According to HSE06+D3, lithium indium disulfide (LiInS2) (space group Pna21) has a calculated direct band gap of 3.47 eV. In the lab, LiInS2 (Pna21) shows a band gap of 3.6 eV.